a-In-Zn-O (cation ratio In:Zn = 1:2), Zn atom (neighbours O at 1.93, 1.96, 1.97 and 2.05 Å; nearest metal Zn at 3.08 Å; 2.43 Å from the defect) at interstitial H (charge +1; as a hydroxyl; nearest metals Zn at 2.4 Å, Zn at 2.5 Å, Zn at 2.6 Å, Zn at 2.7 Å and In at 2.7 Å) by LAK ΔSCF on r2SCAN geometries (remark: not checked against measurements; a learned potential made the glass; without the cell's charged background, about 0.2 eV higher per unit of positive charge) → core-electron binding energy shift ΔCEBE of Zn 2p from the Zn mean in the defect-free film 0.16 eV